Simulation summary

1. As3AlN4 (#160): optPBE-vdW calculated lowest direct band-gap energy E_dir 0.440 eV
2. TaRuGe (P-6m2): SG4 formation energy per atom -0.43 eV per atom
3. CaTi2Ir2 (I4/mmm), at 2.5 GPa: PBEsol+DMFT max. long-lived d moment (PM state) 0.131 Bohr magnetons, max. instantaneous d moment 1.590 Bohr magnetons, quasiparticle mass enhancement factor m*/m_b 1.116
4. NbTi5CN5 (#156): r2SCAN+D3(BJ)-ATM formation energy per atom -1.72 eV per atom